First-principles data

r²SCAN run on Na4PdPtSe4 (Cm) finished: density = 5.233 g/cm³, mean distance to the nearest neighbour = 2.677 Å, lattice constant a = 10.73 Å, lattice constant b = 3.710 Å, lattice constant c = 11.31 Å, β of the conventional cell = 90.34 °
r²SCAN run on CaCdMgSi2 (I-4m2) finished: density = 3.645 g/cm³, mean distance to the nearest neighbour = 2.688 Å, lattice constant a = 4.373 Å, lattice constant c = 11.10 Å, mean distance from the Cd site to its 8 nearest neighbours = 2.900 Å
r²SCAN run on Ba4Cu3Au (P-6m2) finished: density = 5.228 g/cm³, mean distance to the nearest neighbour = 2.983 Å, lattice constant a = 4.550 Å, lattice constant c = 16.60 Å, mean distance from Cu to its 3 nearest neighbours = 2.627 Å, mean distance from Au to its 3 nearest neighbours = 2.627 Å
r²SCAN run on HfTiB4 (P6/mmm) finished: density = 8.106 g/cm³, mean distance to the nearest neighbour = 2.002 Å, lattice constant a = 3.083 Å, lattice constant c = 6.709 Å, mean distance from the Ti site to its 12 nearest neighbours = 2.391 Å